formula & space group & method & calculated band-gap energy [eV] \\
\hline
InGa$_{3}$Te$_{4}$ & P3m1, trigonal & PBE+D3(BJ) & 0.23 \\
PbGeO$_{2}$ & Cm, monoclinic & HSE06@PBE & 2.27 \\